First-principles data

| Crystal | Symmetry | Method | Nearest neighbours (Co–Ge) [Å] | Nearest neighbours (Ag–Ag) [Å] | Nearest neighbours (Ca–Ge) [Å] |
|---|---|---|---|---|---|
| tetragonal CaCoAgGe | P4/nmm | r²SCAN | 2.31 | 2.76 | 3.04 |